* Ti8NiZn3 (P4/mmm): DFT (PBEsol) lowest q = 0 optical phonon frequency ν_opt (minus sign if imaginary) 62.42 1/cm
* C18H10Cl2 (P-1), at 2 GPa: TASK calculated band-gap energy 1.36 eV
* Sr5Ga5Sn (P-6m2): r2SCAN meta-GGA formation energy per atom -0.57 eV/atom
* NbSn2S3Te2Se (Cm): HSE06+D3(BJ) density of states N(E) averaged over approximately EF ± 0.2 eV 0.256 states/eV per atom
* In6NSb5 (Pmmm): DFT (PBEsol) density of states N(E) averaged over approximately EF ± 0.4 eV 0.521 states/eV per atom
* SrOsFeS6 (P-31m): r2SCAN meta-GGA density of states N(E) averaged over approximately EF ± 0.4 eV 0.572 states/eV per atom
* ScPt6Ag (P4/mmm), +0.8% biaxial strain in the (001) plane: r2SCAN+SOC density of states N(E) averaged over approximately EF ± 0.2 eV 0.943 states/eV per atom, strain-induced change in total energy 1.621 meV/atom, average in-plane stress (σxx + σyy)/2 (tensile > 0) 1.997 GPa
* LaFe4Al8 (I4/mmm), -1.5% biaxial strain in the (001) plane: TM total magnetic moment per atom 0.45 μB/atom
* RaNiCl6 (R-3m): r2SCAN meta-GGA volume 25.1 Å^3/atom
* Ba4Hf3O10 (I4/mmm): MACE-MPA-0 (machine-learned potential) lowest q = 0 optical phonon frequency ν_opt (minus sign if imaginary) 50.36 1/cm
* Mg2LaNi9 (R-3m): LDA (VWN) (remark: doubtful) highest spin moment of any atom 0.000 μ_B
* SrN6 (P21/m), +1% uniaxial strain along [100]: r2SCAN meta-GGA median optical excitation energy 6.170 eV, strain-induced change in total energy 0.227 meV/atom, applied uniaxial stress (σ > 0 for tension) 0.713 GPa